Within PBEsol, tetragonal TiTa<sub>2</sub>Nb<sub>3</sub> (P4/mmm) (constrained to the TiTa<sub>2</sub>Mo<sub>3</sub> lattice) is found to have a near-Fermi-level density of states (DOS, window half-width ≈ 0.2 eV) of 1.481 states/eV per atom.